DFT results

PBE0 gives BaSrSiO3(CN2) [R3c] a net spin moment of 0.00 μB/atom.

r2SCANh gives LiGa2PS2 [Cmc21] a net spin moment of 0.00 μB/atom.

r2SCAN+rVV10 predicts that CdSb2Te4 [R-3m] has a net spin moment of 0.00 μB/atom.

r2SCAN+rVV10 gives SrSc2Se4 [Pnma] a net spin moment of 0.00 μB/atom.

r2SCAN+U gives LiBa4IrW2O12 [P4/mmm] a net spin moment of 0.00 μB/atom.

r2SCAN+rVV10 gives AgCd2InS4 [Cm] a net spin moment of 0.00 μB/atom.

HSE06+D3 gives In2GeS [I-42d] a net spin moment of 0.00 μB/atom.

r2SCAN gives Mg7B10O2 [R-3m] a net spin moment of 0.00 μB/atom.

HSE06 gives SiAsTe3 [R-3] a net spin moment of 0.00 μB/atom.

r2SCAN gives KMn2As2 [I4/mmm] a net spin moment of 0.00 μB/atom.

HSE06+D3 predicts that BeH2 [Ibam] has a net spin moment of 0.00 μB/atom.

r2SCAN+rVV10 gives BeAl2Se4 [I-4] a net spin moment of 0.00 μB/atom.